Compound; Symmetry; System; Theory; Remark; Result; experimental value
Al2B3P5; Cm, no. 8; (010) facet, 6.8 Å thick film; PBE+D3; -; calculated band gap 0.7 eV; -
CdHgMgTe3; Imm2; -; PBE0@PBE; -; calculated band gap 1.9 eV; -
ordered Zr0.5Ti0.5SSe; Pm, no. 6; nanosheet, number of layers: 1; optB88-vdW; doubtful; electron affinity 5.5 eV; -
In3GaTe4; P-1; (010) surface, 20.9 Å film; PBEsol; -; work function 4.1 eV; -
ordered Sn0.5Ge0.5S; Pmc2_1, no. 26; -; rev-vdW-DF2; -; hole mass (harmonic mean over directions) 0.791 m_e; -
Cd2PbO4; I4/mmm, no. 139; -; PBEsol; doubtful: it includes the strain energy of another functional's geometry; formation energy -0.6 eV/atom; -
orthorhombic tridymite (silicon dioxide); C222_1, no. 20; (110) facet, 13.2 Å thick film; PBE; -; surface energy 1.8 J/m2; SiO2 (amorphous): mean surface energy 0.27 J/m² (surface enthalpy)
ordered Sc0.4In0.4Al0.2N; C2/m, no. 12; -; HSE06; -; "calculated widest gap near the Fermi level 2.686 eV; calculated gap between filled and empty levels 2.686 eV"; -
ThSe3; P21/m; -; r2SCAN+D3(BJ); doubtful; hole mass (harmonic mean over directions) 1.292 m_e; -
WPtNi; Imm2, no. 44; (010) facet, 3.8 Å thick film; PBEsol; -; density of states within about 0.2 eV of the Fermi level 1.367 states/eV per atom; -
TaW6Mo; R-3m, no. 166; neutral Mo-site vacancy, 32-atom cell, chemical potentials of the pure elements; SCAN; doubtful: it includes the strain energy of another functional's geometry; formation energy 4.5 eV; -
TaWMo3P5; P3m1, no. 156; -; LAK; -; density of states within about 0.4 eV of the Fermi level 0.374 states/eV per atom; -